Simulation summary

Compound; Case; Theory; Zn-F distance (bond that the reaction forms) [Å]; Zn-F Mayer bond order (bond that the reaction forms)
reaction intermediate of Ga(C2H5)2F + Zn(C2H5)2 → Ga(C2H5)3 + Zn(C2H5)F (ligand exchange, gas phase); 2S+1 = 1, both reactant-side and product-side bonds present; ωB97X-D3(BJ); 2.00; 0.37